First-principles data

Crystal & Space group & System & Method & Remark & Result \\
\hline
diamond cubic Si & Fd-3m & Pt on Si's site next to S on Si's site, net spin 1 μB at charge +1 and 2 μB at charge 0 & r2SCAN + one-dimensional multiphonon theory with HSE06 coupling & the spin is unsure; from an extrapolated curve; other routes probably dominate; such values missed their lab check badly, and real capture can be far faster & electron-capture cross section of the +1 charge state at 300 K, direct multiphonon process 3.2e-15 cm² \\
beta-Si3N4 & P63/m & Al on Si's site next to Si on N's site, on the N site with 3 Si neighbours at a mean 1.73 Å, net spin 0 μB at charge +2 and 1 μB at charge +1 & DD-r2SCAN + one-dimensional multiphonon theory with HSE06 coupling & it has rearranged away from the named sites; one charge is never the lowest (negative U); such values missed their lab check badly, and real capture can be far faster & hole capture cross-section σ$_p$ at 300 K via direct multiphonon emission, defect charge q = +1 before capture 9e-20 cm² \\
4H-SiC & - & hydrogen–silicon defect pair (H$_{\mathrm{i}}$–Si$_{\mathrm{C}}$), at the h site of C, total magnetic moment 0 μ_B for q = +1 and 1 μ_B for q = 0, metastable configuration for q = +1 & DD-r2SCAN + one-dimensional multiphonon theory with HSE06 coupling & one charge is never the lowest (negative U); one vibration describes it poorly; from an extrapolated curve; near or past the s-wave limit, so it only shows fast capture; such values missed their lab check badly, and real capture can be far faster & electron-capture cross section of the +1 charge state at 300 K, direct multiphonon process 7.3e-13 cm² \\
HfZrO4 & Pc & interstitial O, net spin 1 μB at charge +1 and 0 μB at charge 0 & HSE06 + one-dimensional multiphonon theory & one charge is never the lowest (negative U); the carrier changes its orbital on the way; the host also self-traps holes; from an extrapolated curve; depends on where the coupling is taken; such values missed their lab check badly, and real capture can be far faster & hole capture cross-section σ$_p$ at 300 K via direct multiphonon emission, defect charge q = 0 before capture 2.6e-16 cm²; hole capture cross-section σ$_p$ at 150 K via direct multiphonon emission, defect charge q = 0 before capture 3.6e-16 cm²; hole capture cross-section σ$_p$ at 450 K via direct multiphonon emission, defect charge q = 0 before capture 2.1e-16 cm²; hole capture coefficient C$_p$ at 300 K by direct multiphonon capture, initial charge state 0 1.9e-09 cm³/s; activation energy of the hole capture cross section near 300 K for charge state 0 -0.01 eV \\
monoclinic HfO$_2$ & P2$_1$/c & tantalum–barium defect pair (TaHf–BaHf), spin magnetic moments of 0 and 1 μB in charge states -1 and -2, respectively & DD-r2SCAN + one-dimensional multiphonon theory with HSE06 coupling & from an extrapolated curve; such values missed their lab check badly, and real capture can be far faster & electron-capture cross section of the -1 charge state at 300 K, direct multiphonon process 3.5e-16 cm² \\
alpha-Al$_2$O$_3$ & R$\bar{3}$c & tungsten interstitial defect (W$_{\mathrm{i}}$), spin magnetic moments of 2 and 1 μB in charge states +2 and +1, respectively & HSE06 + one-dimensional multiphonon theory & from an extrapolated curve; other routes probably dominate; depends on where the coupling is taken; such values missed their lab check badly, and real capture can be far faster & electron-capture cross section of the +2 charge state at 300 K, direct multiphonon process 1.6e-18 cm²; electron-capture cross section of the +2 charge state at 150 K, direct multiphonon process 2.3e-18 cm²; electron-capture cross section of the +2 charge state at 450 K, direct multiphonon process 2.3e-18 cm²; direct multiphonon electron capture coefficient at 300 K for the defect in charge state +2 3.1e-11 cm³/s; activation energy of the electron capture cross-section near 300 K, charge state +2 0.01 eV \\
alpha-quartz SiO$_2$ & - & oxygen–phosphorus defect pair (O$_{\mathrm{i}}$–P$_{\mathrm{Si}}$), net spin moment: 0 μB for charge +1, 1 μB for charge 0, metastable defect configuration for charge 0 & HISS + one-dimensional multiphonon theory with HSE06 coupling & a lower electronic state was found; one vibration describes it poorly; such values missed their lab check badly, and real capture can be far faster & hole capture cross-section σ$_p$ at 300 K via direct multiphonon emission, defect charge q = 0 before capture 6.9e-17 cm² \\
ZnGaInO$_4$ & P2/m & vacancy–gallium defect pair (VIn–GaZn), ordered cation arrangement, at the In site with 6 O nearest neighbours, mean distance 2.19 Å, net magnetization 2 μB in charge state +2 and 1 μB in charge state +1 & r2SCAN + one-dimensional multiphonon theory with HSE06 coupling & the same atoms are lower as another defect; one charge would lose its carrier to a band; from an extrapolated curve; such values missed their lab check badly, and real capture can be far faster & hole capture cross-section σ$_p$ at 300 K via direct multiphonon emission, defect charge q = +1 before capture 2.3e-22 cm² \\